Calculated properties

optB88-vdW//rev-vdW-DF2 gives the CH2CO/Ru(10-15) adsorption system (remark: the same calculation in rev-vdW-DF2 missed its lab check on binding energies) a harmonic-oscillator adsorption free energy at 10 Pa, 200 °C of -0.90 eV, a harmonic-oscillator adsorption free energy at 10 Pa, 300 °C of -0.62 eV and a harmonic-oscillator adsorption free energy at 10 Pa, 400 °C of -0.35 eV.

HSE06 on r²SCAN geometries predicts that an O atom (bonded to 1 In and 2 Ga; 2.70 Å from the defect) at an O vacancy (charge 0; the missing O was bonded to 2 Ga and 1 Zn; nearest metals Zn at 1.3 Å, Ga at 1.6 Å, Ga at 1.7 Å, Ga at 3.5 Å and In at 3.8 Å) in reduced-density amorphous InGaZnO4 (ρ = 4.75 g cm⁻³) (remark: such values missed their lab check; a learned potential made the glass) has a C_Q (e²qQ/h) of ¹⁷O of 5.28 MHz.

rev-vdW-DF2 predicts that the band of the antisymmetric Hf-O stretch of O bonded to three Hf (mixed with the bend of OH bonded to three Hf; skeletal bend at Hf bonded to six O; the highest in wavenumber of 3 such; one mode per cell) at the reacting site after the step O-H* + HfCl4 → O-HfCl3* + HCl on OH-terminated monoclinic HfO2(001) (7.6 bridging OH nm⁻²) (1.1 nm² per periodic cell) (remark: such values missed their lab check in r2SCAN+rVV10; the product may have lower forms) has a wave number (harmonic) of 615 cm^-1.

HSE06 hybrid DFT predicts that a K atom occupying an Al lattice site in α-alumina (space group R-3c) (remark: this charge state isn't settled) has a r_min(K–O), charge state q = +2 of 2.19 Å, a displacement of K from the lattice site in charge state +2 of 0.56 Å, a r_min(K–O), charge state q = +1 of 2.19 Å, a displacement of K from the lattice site in charge state +1 of 0.53 Å, a r_min(K–O), charge state q = -1 of 2.13 Å and a displacement of K from the lattice site in charge state -1 of 0.54 Å.